{"compound": "Rh4PdAl5", "space_group": "P4/mmm", "system": "(110) slab, 6.3 Å thick film", "method": "GGA-PBEsol", "work function Φ [eV]": 4.84}
{"compound": "BaIrAs2", "system": "(001) film, about 11 Å thick (on the ordered crystal's own axes)", "method": "HSE", "work function Φ [eV]": 3.37}